First-principles data

Crystal & Case & Method & Remark & Isotropic ⁹⁵Mo hyperfine coupling a [MHz] & Axial ⁹⁵Mo hyperfine coupling b (A∥ = a + 2b) [MHz] \\
\hline
c-Si & Mo$_{\mathrm{Si}}$, charge 0, spin 1, about Td symmetry, nucleus: Mo with 4 Si at 2.44 to 2.45 Å, part of the defect and with the most spin & DFT-HSE06 & transition-metal guests' couplings missed their lab check; the orbital term is left out, and may be large & 33.0 & 0.00 \\